Simulation summary

amorphous In0.51Sn0.49O1.75 by r2SCAN+rVV10 (remark: a learned potential made the glass) → mass density ρm 6.808 g/cc, E-modulus 120.962 GPa, mean number of nearest neighbours around a cation 5.755, mean bond distance 2.112 angstrom, energy of formation ΔEf -1.771 eV per atom
amorphous Ge0.24As0.32Te0.44 by r2SCAN+rVV10 (remark: a learned potential made the glass) → dens. 5.25 g/cc